Simulation summary

orthorhombic lanthanum gallium oxide
functional: HSE06
net magnetic moment μ: 0.0 μB per atom

In₂Te₃ (indium sesquitelluride) [#9]
functional: r²SCAN+rVV10
net magnetic moment μ: 0.0 μB per atom

NaCaBN2 [I4mm]
functional: r2SCAN
net magnetic moment μ: 0.0 μB per atom

Ac₂GeI₂ [#166]
functional: r²SCAN+rVV10
net magnetic moment μ: 0.0 μB per atom

Al₂CaH₂ [#191]
functional: r2SCAN
net magnetic moment μ: 0.0 μB per atom

WTaRbN₄ [#7]
functional: r2SCAN
net magnetic moment μ: 0.0 μB per atom

SnNiBaNa [#63]
functional: r2SCAN
net magnetic moment μ: 0.0 μB per atom

AcLiSb₂ [#129]
functional: r²SCAN+rVV10
net magnetic moment μ: 0.0 μB per atom